DFT results

ωB97X-D3(BJ) run on reactant complex of the gas-phase abstraction Ir(EtCp)(chd) + OH → Ir(cyclo[C(CHCH3)CHCHCHCH])(chd) + H2O, doublet; chd: 1,3-cyclohexadiene finished: C–H distance (bond broken in the reaction) = 1.10 Å, Mayer bond order of the C–H bond broken in the reaction = 0.93, oxygen–hydrogen distance for the bond that the reaction forms = 3.67 Å, O-H MBO (bond formed on reaction) = 0.00
ωB97X-D3(BJ) run on the gas-phase abstraction Hf(CH3O)4 + H → Hf(CH3O)3(HCHO) + H2 finished: length of the first reactant's carbon–hydrogen bond undergoing reaction = 1.10 Å, Mayer bond order of the reacting C-H bond in the first reactant = 0.98, Hirshfeld charge of Hf in the first reactant = 0.88 e, Hirshfeld (stockholder) charge on the carbon atom at the site of reaction in the first reactant = -0.03 e
ωB97X-D3(BJ) run on gaseous CHI2, name: diiodomethyl radical finished: distance between the carbon and hydrogen atoms = 1.079 Å, C–I distance (center to ligand) = 2.026 Å, angle H-C-I = 119 deg, θ_I-C-I = 122 deg
ωB97X-D3(BJ) run on gaseous CHF2, name: difluoromethyl radical finished: distance between the carbon and hydrogen atoms = 1.091 Å, C–F distance (center to ligand) = 1.328 Å, θ_F-C-F = 111 deg, angle F-C-H = 114 deg
ωB97X-D3(BJ) run on gas-phase reaction Ru(C2H5)Cp(CO)2 + Si(O)(OSiH3)3 → Ru(CH3CH)Cp(CO)2 + Si(OH)(OSiH3)3, second reactant: a molecular model of a non-bridging oxygen, which is an Si-O radical; surface modeled: silica finished: length of the first reactant's carbon–hydrogen bond undergoing reaction = 1.10 Å, Mayer bond order of the reacting C-H bond in the first reactant = 0.95, Hirshfeld charge of Ru in the first reactant = 0.33 e, Hirshfeld (stockholder) charge on the carbon atom at the site of reaction in the first reactant = -0.20 e
ωB97X-D3(BJ) run on gas-phase abstraction Mo(PhEt)2 + OH → Mo(cyclo[C(CHCH3)CHCHCHCHCH])(PhEt) + H2O, PhEt: ethylbenzene finished: length of the first reactant's carbon–hydrogen bond undergoing reaction = 1.10 Å, Mayer bond order of the reacting C-H bond in the first reactant = 0.94, Hirshfeld charge of Mo in the first reactant = 0.24 e, Hirshfeld (stockholder) charge on the carbon atom at the site of reaction in the first reactant = -0.07 e
ωB97X-D3(BJ) run on reactant complex of the gas-phase abstraction Rh(acac)(cod) + OH → Rh(CH3C(O)CHC(CH2)O)(cod) + H2O, doublet; acac: acetylacetonate, cod: 1,5-cyclooctadiene finished: C–H distance (bond broken in the reaction) = 1.10 Å, Mayer bond order of the C–H bond broken in the reaction = 0.95, oxygen–hydrogen distance for the bond that the reaction forms = 4.41 Å, O-H MBO (bond formed on reaction) = 0.00
ωB97X-D3(BJ) run on transition state of the gas-phase abstraction Rh(Me-amd)(CO)2 + H → Rh(CH3NC(CH3)NCH2)(CO)2 + H2, doublet path; Me-amd: N,N'-dimethylacetamidinate finished: C-H distance (breaking bond) = 1.26 Å, MBO of the breaking C–H bond = 0.62, hydrogen–hydrogen separation in the developing bond = 1.07 Å, MBO(H–H) for the bond being formed = 0.34